Computed values

At the r²SCAN+rVV10 level, Tl2Se3 (space group C2/c) shows a me* (DOS) of 0.38 m₀, a 300 K effective density of conduction-band states NC of 5.8e+18 per cm³, a gap to the next-higher conduction band of 0.69 eV, an effective mass of a hole (m*h) of 0.81 m₀, a DOS effective mass m*_DOS (holes) of 2.0 m₀ and an effective valence band density of states (300 K) of 7.3e+19 per cm³. At the r²SCAN level, triclinic Cu4O(SeO3)3 (space group P-1, triclinic) shows a me* (DOS) of 6.2 m₀, a 300 K effective density of conduction-band states NC of 3.9e+20 per cm³, an E(next same-spin CB) − E(lowest CB) of 0.05 eV, an effective mass of a hole (m*h) of 34 m₀, a DOS effective mass m*_DOS (holes) of 11 m₀ and an effective valence band density of states (300 K) of 8.9e+20 per cm³. At the r²SCAN+rVV10 level, rhombohedral KScIn2Cl6 (space group R-3, rhombohedral) shows a me* (DOS) of 8.1 m₀, a 300 K effective density of conduction-band states NC of 5.8e+20 per cm³, a gap to the next-higher conduction band of 0.00 eV, an effective mass of a hole (m*h) of 3.4 m₀, a DOS effective mass m*_DOS (holes) of 4.3 m₀ and an effective valence band density of states (300 K) of 2.3e+20 per cm³. At the r²SCAN level, cubic Mg2Hg2OF6 (space group Fd-3m, cubic) shows a me* (DOS) of 0.41 m₀, a 300 K effective density of conduction-band states NC of 6.5e+18 per cm³, a gap to the next-higher conduction band of 3.39 eV, an effective mass of a hole (m*h) of 4.6 m₀, a DOS effective mass m*_DOS (holes) of 20 m₀ and an effective valence band density of states (300 K) of 2.2e+21 per cm³.